DFT results

formula & symmetry & method & formation energy [eV per atom] \\
\hline
CeRuBN & P4/nmm & r²SCAN & -1.06 \\
Ag3In(CN)6 & P-31m & r²SCAN & 0.37 \\
NaAgCl2 & P4/mmm & r²SCAN & -1.37 \\
WAsSe & Amm2 & r²SCAN & -0.23 \\